The (1 0 0) face of In3 N1 Sb2 in I-4m2, #119 (6.3 Å thick film) was studied in HSE06, where its E_vac − E_VBM equals 4.64 eV.

The (010) surface of Cu2HfS3 in P21/m (7.3 Å film) was studied in PBEsol, where its E_vac − E_VBM equals 5.21 eV.

The (11-20) face of Cs₂PtF₆ (cesium platinum fluoride) in P-3m1, #164 (12.4 Å thick film) was studied in HSE03, where its E_vac − E_VBM equals 7.33 eV.

The (1 0 1) face of scheelite-type ScVO₄ in I4₁/a, #88 (4.4 Å thick film) was studied in HISS, where its E_vac − E_VBM equals 9.05 eV.

Within PBEsol, the (10-10) face of ZnTe (zinc telluride) in P6₃mc, #186 (3.7 Å thick film) is found to have an E_vac − E_VBM of 5.44 eV. When ZnTe (phase not stated) is measured, the ionisation energy is 5.76 eV (photothreshold).

The (1 0 0) face of ordered GaP₀.₂Sb₀.₈ in Imm2, #44 (4.2 Å thick film) was studied in r2SCAN, where its E_vac − E_VBM equals 5.18 eV.

Within r2SCAN, the (1 0 0) face of Ba2 Cr1 F1 O3 in P4/nmm, #129 (5.9 Å thick film) is found to have an E_vac − E_VBM of 2.18 eV.

Within HLE16, the (11-20) face of LiAgC₂ (lithium silver carbide) in P-6m2, #187 (9.4 Å thick film) is found to have an E_vac − E_VBM of 7.04 eV.

Within SOGGA, the (100) surface of CdGe2O5 in P-1 (9.7 Å film) is found to have an E_vac − E_VBM of 6.70 eV.

Within r2SCAN, the (1 1 0) face of Ag1 In2 Sb1 Te2 in Cmc2₁, #36 (13.7 Å thick film) is found to have an E_vac − E_VBM of 4.65 eV.

The (1 1 0) face of Cs₂ScAgF₆ (cesium scandium silver fluoride) in Fm-3m, #225 (9.5 Å thick film) was studied in PBEsol, where its E_vac − E_VBM equals 5.99 eV.

A two-dimensional crystal of Br1 H1 Hf1 S1 in R3m, #160 (2 layers thick) was studied in r²SCAN+D3(BJ) (remark: doubtful), where its E_vac − E_VBM equals 6.93 eV.

Within LDA, a two-dimensional crystal of As1 Ge1 Se1 is found to have an E_vac − E_VBM of 4.75 eV.

The (110) surface of SrCaSn in F-43m (13.6 Å film) was studied in PBEsol, where its E_vac − E_VBM equals 3.29 eV.

Within rev-vdW-DF2, a sheet of SnPt2Se6 in P-31m (2 layers) is found to have an E_vac − E_VBM of 5.73 eV.

The (0 1 0) face of Bi1 Br1 Ca1 S2 in C2/m, #12 (6.0 Å thick film) was studied in HSE06, where its E_vac − E_VBM equals 6.06 eV.

A two-dimensional crystal of Ga6 S1 Se5 was studied in PBEsol (remark: doubtful), where its E_vac − E_VBM equals 5.92 eV.

Within LDA, the (0 1 0) face of ordered Mg₀.₂Zn₀.₈O in Immm, #71 (6.4 Å thick film) (remark: doubtful: the cell isn't fully relaxed) is found to have an E_vac − E_VBM of 5.22 eV.

Within HSE06, the (11-20) face of Pb1 Se2 Sn2 Te1 in P3m1, #156 (4.3 Å thick film) is found to have an E_vac − E_VBM of 5.05 eV.

Within HSE06, a two-dimensional crystal of As2 Te3 is found to have an E_vac − E_VBM of 5.07 eV.

The (1 1 0) face of Ta₂S₃ (tantalum sulfide) in P2₁/m, #11 (8.6 Å thick film) was studied in r²SCAN+SOC, where its E_vac − E_VBM equals 3.42 eV.

Within HSE06, the (0 0 1) face of Ta₃Zn₂N (tantalum zinc nitride) in P4₁32, #213 (5.2 Å thick film) is found to have an E_vac − E_VBM of 3.88 eV.

The (10-10) face of Ga₂AlSb₃ (gallium aluminum antimonide) in P6₃mc, #186 (7.5 Å thick film) was studied in TM, where its E_vac − E_VBM equals 4.71 eV.

A two-dimensional crystal of In1 Sb1 Se3 was studied in r2SCAN, where its E_vac − E_VBM equals 5.41 eV.

The (010) surface of Ga2AlP3 in Cc (17.3 Å film) was studied in LDA, where its E_vac − E_VBM equals 5.51 eV.

The (1 0 0) face of Ag2 Ca1 Se4 Si1 in I222, #23 (10.6 Å thick film) was studied in MS-PBEl, where its E_vac − E_VBM equals 5.12 eV.

Within r2SCAN, the (1 0 0) face of Cl1 Cs1 O2 in Cmcm, #63 (16.2 Å thick film) is found to have an E_vac − E_VBM of 4.95 eV.

Within PBEsol, the (1 0 0) face of As1 Cr1 Te1 in Pca2₁, #29 (6.3 Å thick film) is found to have an E_vac − E_VBM of 4.85 eV.

The (0 1 0) face of Pd1 Pt1 Se2 Te2 in P2₁/c, #14 (6.5 Å thick film) was studied in r2SCAN, where its E_vac − E_VBM equals 5.33 eV.

Within r2SCAN, the (0 1 0) face of Bi1 Ca1 Cl1 O2 in P2₁/m, #11 (4.1 Å thick film) is found to have an E_vac − E_VBM of 6.35 eV.

The (11-20) face of MgCdZn₂Te₄ (magnesium cadmium zinc telluride) in R3m, #160 (8.8 Å thick film) was studied in r2SCAN, where its E_vac − E_VBM equals 5.64 eV.

The (0 0 1) face of ordered Cs₀.₅Li₀.₅Cl in P4/nmm, #129 (9.4 Å thick film) was studied in HSE06, where its E_vac − E_VBM equals 6.75 eV.